Simulation summary

| formula | symmetry | system | theory | remark | isotropic ²⁷Al hyperfine coupling a [MHz] | axial ²⁷Al hyperfine coupling b (A∥ = a + 2b) [MHz] |
|---|---|---|---|---|---|---|
| α-Al2O3 | R-3c | F on O's site next to F on O's site, charge -1, spin 1/2, about C1 symmetry, nucleus: Al with 5 O at 1.89 to 2.07 Å, 2.61 Å from the atom with the most spin | DD-PBE0 on HSE06 geometries | this charge is never the stable one; the isotropic part lacks core polarization | 596 | 19.9 |
| wurtzite AlN | P63mc, #186 | Sc_{Al}–Ca_{Al} center, charge 0, spin 1/2, about C1 symmetry, nucleus: Al with 4 N at 1.85 to 1.93 Å, 1.93 Å from the atom with the most spin | r2SCAN on HSE06 geometries | the isotropic part lacks core polarization | -20.2 | 0.71 |